* Nb5Ga2C3 (R-3m): PET-OMat-S (machine-learned potential) (remark: without LO-TO splitting) ω_max(Γ) 630 cm⁻¹